DFT results

Task: estimate the rSCAN result for rhombohedral CuGaSi₂O₆ [R3, no. 146] (remark: doubtful: it includes the strain energy of another functional's geometry).
Answer: heat of formation -2.1 eV atom⁻¹

Task: estimate the LDA result for rhombohedral Ga₄Al₃PAs₆ [R3m, no. 160] (remark: doubtful: it includes the strain energy of another functional's geometry).
Answer: heat of formation -0.4 eV atom⁻¹

Task: estimate the HSE06 result for cubic ZrIrAs [P4̄3m, no. 215] (remark: doubtful: it includes the strain energy of another functional's geometry).
Answer: heat of formation -0.7 eV atom⁻¹

Task: estimate the PET-OMat-S (machine-learned potential) result for K2SnBrI3 [I4mm].
Answer: heat of formation -1.2 eV atom⁻¹

Task: estimate the r2SCAN result for trigonal SrCu₂GeS₄ [P3₂21, no. 154].
Answer: heat of formation -1.0 eV atom⁻¹

Task: estimate the MACE-MPA-0 (machine-learned potential) result for hexagonal NbMnGaC [P6̄m2, no. 187].
Answer: heat of formation -0.3 eV atom⁻¹

Task: estimate the LDA result for rhombohedral BaSrRhSn [R3m, no. 160] (remark: doubtful: it includes the strain energy of another functional's geometry).
Answer: heat of formation -0.4 eV atom⁻¹

Task: estimate the HSE06 result for monoclinic ordered Zn₀.₇₅Cd₀.₂₅Se [Cm, no. 8].
Answer: heat of formation -0.8 eV atom⁻¹

Task: estimate the PBEsol result for tetragonal Rb₅AuO₂Se [P4/mmm, no. 123].
Answer: heat of formation -1.1 eV atom⁻¹

Task: estimate the PBEsol result for trigonal Ga₈P₄As₃Sb [P3m1, no. 156].
Answer: heat of formation -0.3 eV atom⁻¹

Q: What does LDA give for FePd3Pt5 [Imm2] (spins ferromagnetic) (remark: doubtful: it includes the strain energy of another functional's geometry)?
A: The heat of formation is -0.1 eV atom⁻¹.

Q: What does SevenNet-l3i5 (machine-learned potential) give for Sb2Al2NAs3 [P-4m2]?
A: The heat of formation is 0.0 eV atom⁻¹.